Computed values

compound, symmetry, system, method, remark, result
rutile GeO2, -, tungsten interstitial (W_{i}), DD-RSH-CAM, the guest may have taken a host atom's site; this charge state isn't settled, dNN(W–O) at q = +6 1.76 Å; dNN(W–O) at q = +5 1.83 Å
rutile (TiO2), -, tungsten-on-titanium substitution (W_{Ti}), DFT-r2SCAN, -, "dNN(W–O) at q = 0 1.92 Å; W off-site displacement, q = 0 0.00 Å"
ferroelectric NbLiO3, -, tungsten interstitial (W_{i}), DFT-r2SCAN, -, dNN(W–O) at q = 0 2.10 Å
monoclinic ZrO2, P21/c, W on Zr's site, DFT-HSE06, -, "dNN(W–O) at q = +2 1.85 Å; W off-site displacement, q = +2 0.03 Å; dNN(W–O) at q = +1 1.91 Å; W off-site displacement, q = +1 0.04 Å; dNN(W–O) at q = 0 2.02 Å; W off-site displacement, q = 0 0.05 Å"
ZrHfO4, #4, "tungsten-on-hafnium substitution (W_{Hf}), an ordered alloy", DD-RSH-CAM, -, "dNN(W–O) at q = -1 2.07 Å; W off-site displacement, q = -1 0.29 Å; dNN(W–O) at q = -3 2.04 Å; W off-site displacement, q = -3 0.66 Å; dNN(W–O) at q = -4 2.01 Å; W off-site displacement, q = -4 0.75 Å"